| Formula | Space group | System | Theory | Energy relative to the unstrained cell [meV/atom] | Mean in-plane stress, positive in tension [GPa] |
|---|---|---|---|---|---|
| trigonal Ga5AlN6 | P3m1, No. 156 | +2.4% biaxial strain in the (0001) plane, other dimensions held | MACE-MPA-0 (machine-learned potential) | 16.73 | 9.296 |
| B2 CoFe | Pm-3m | -1.2% biaxial strain in the (001) plane | MEAM (force field) | 1.476 | -1.622 |
| matlockite (PbFCl) | P4/nmm | -2.25% biaxial strain in the (001) plane, other dimensions held | CHGNet 0.3.0 (machine-learned potential) | 7.497 | -2.790 |
| trigonal Na3Cl2I | P-3m1, No. 164 | +2.4% biaxial strain in the (0001) plane, other dimensions held | PET-MAD-S 1.6 (machine-learned potential) | 4.800 | 1.201 |